- r-BN [R3m, no. 160], neutral interstitial boron, 50-atom host supercell: r2SCAN+rVV10 maximum atomic displacement in the host lattice 0.373 Å
- W₂Mo₂S₅Te₃ [P3m1, no. 156], neutral oxygen at an interstitial site, 48-atom host supercell: r2SCAN+rVV10 (remark: doubtful: the cells may differ in a second way, such as a distortion that only some of them made, so their differences needn't come from the stated change) maximum atomic displacement in the host lattice 1.585 Å
- PrBi₂O₄Br [P4/mmm, no. 123], neutral interstitial oxygen, 32-atom host supercell: DFT (PBEsol) maximum atomic displacement in the host lattice 0.412 Å
- Ba₅Ge₂Bi [I4/mcm, no. 140], neutral interstitial germanium, 32-atom host supercell: DFT (r2SCAN) maximum atomic displacement in the host lattice 0.869 Å
- Ba3Nb4O12 [Im-3m], neutral H interstitial, 38-atom cell: DFT (r2SCAN) maximum atomic displacement in the host lattice 0.318 Å
- BaMg₂AgIn [I4mm, no. 107], neutral oxygen at an interstitial site, 45-atom host supercell: DFT (r2SCAN) maximum atomic displacement in the host lattice 0.145 Å
- Mg2Pt6B [P4/mmm], neutral Ar interstitial, 36-atom cell: DFT (r2SCAN) maximum atomic displacement in the host lattice 0.585 Å
- Na₂B₂Se₇ [P1̄, no. 2], neutral oxygen at an interstitial site, 44-atom host supercell: hybrid DFT (HSE06) maximum atomic displacement in the host lattice 0.828 Å
- In2AlN3 [P3m1], neutral N vacancy (site 4 of 6), 36-atom cell: DFT (r2SCAN) maximum atomic displacement in the host lattice 0.200 Å
- Nb₂Pd₉Zn [P4/mmm, no. 123], neutral oxygen at an interstitial site, 24-atom host supercell: DFT (r2SCAN) maximum atomic displacement in the host lattice 0.350 Å
- NbW₃Se₆Te₂ [Pm, no. 6], neutral lithium at an interstitial site, 24-atom host supercell: r2SCAN+rVV10 (remark: doubtful: the cells may differ in a second way, such as a distortion that only some of them made, so their differences needn't come from the stated change) maximum atomic displacement in the host lattice 1.053 Å
- Pt₅S₃Se₆Te [P3m1, no. 156], neutral lithium at an interstitial site, 45-atom host supercell: r2SCAN+D3(BJ) maximum atomic displacement in the host lattice 0.291 Å
- VNb4O12 [P1], neutral F interstitial, 34-atom cell: DFT (PBEsol) maximum atomic displacement in the host lattice 1.204 Å
- Sc2ZrS3 [P63/mmc], neutral S interstitial, 36-atom cell: DFT (r2SCAN) (remark: doubtful: the result may have an error that comes from the set-up or the analysis) maximum atomic displacement in the host lattice 2.489 Å
- Hf₃GeO₈ [P2/m, no. 10], neutral interstitial oxygen, 24-atom host supercell: DFT (r2SCAN) maximum atomic displacement in the host lattice 0.638 Å
- TiTa₂Nb₃C₃ [R3, no. 146], neutral nitrogen at an interstitial site, 36-atom host supercell: DFT (r2SCAN) maximum atomic displacement in the host lattice 0.153 Å